Hf2VC3 (C2/m), -1% uniaxial strain along [010] by DFT (PBE) -> computed band gap 0.00 eV
HfZr₂O₆ (C2, no. 5), [001] axis strained uniaxially by -1% by DFT (PBE) (remark: doubtful) -> hole effective mass (harmonic mean over directions) 2.154 m0
lanthanum yttrium oxide (P3m1, no. 156), -2.25% [11̄00] uniaxial strain, lateral dimensions fixed by PBE0 -> computed smallest direct gap 6.818 eV
CrAuO₂ (R3̄m, no. 166), P = 10 GPa by HSE03 -> net magnetization 0.75 Bohr magnetons per atom
Mn₆GaCuN₂ (Fm3̄m, no. 225) by PET-OMat-S (machine-learned potential) -> incompressibility 131 GPa
Cu2CdSnTe2S2 (Fmm2), +3% biaxial strain in the (001) plane by DFT (PBEsol) -> lattice parameter a 8.518 Å, cell length b 8.527 Å, c-axis lattice parameter 11.13 Å, density 5.565 g/cm³, mean nearest-neighbour (NN) spacing 2.448 Å, shortest center-to-vertex distance in the Sn coordination polyhedron 2.511 Å
wurtzite GaN (P63mc), -1.2% biaxial strain in the (11-20) plane by Stillinger-Weber (force field) -> energy difference ΔE with respect to the unstrained lattice 4.021 meV per atom, mean in-plane normal stress in the tension-positive convention -4.696 GPa
Li₂TaNbO₆ (Amm2, no. 38) by DFT (PBE) -> hole effective mass (harmonic mean over directions) 3.323 m0
Sn₂SSe (R3̄m, no. 166) by MACE-MPA-0 (machine-learned potential) -> G_VRH 19.68 GPa, E_Hill 52.35 GPa, stiffness matrix element C11 75.65 GPa, stiffness matrix element C12 32.92 GPa, stiffness matrix element C13 44.31 GPa, stiffness matrix element C33 67.78 GPa
CdSiCS (P3m1, no. 156), [0001] axis strained uniaxially by -1.5% by SevenNet-0 (machine-learned potential) -> energy difference ΔE with respect to the unstrained lattice 2.845 meV per atom, longitudinal stress in uniaxial tension (+) or compression (−) -3.832 GPa
Fe₆Co₅Ni (Cmmm, no. 65) by r2SCAN meta-GGA -> DOS within ~0.4 eV of E_F 0.617 states/eV per atom, DOS spin polarization near E_F -56.84 %, highest spin moment of any atom 3.093 μ_B
AlB2-type TiB2 (P6/mmm), +3.38% shear strain between [0001] and [1-100] by SevenNet-0 (machine-learned potential) -> lowest optical-branch frequency at the BZ center (negative for an imaginary mode) 339.3 cm-1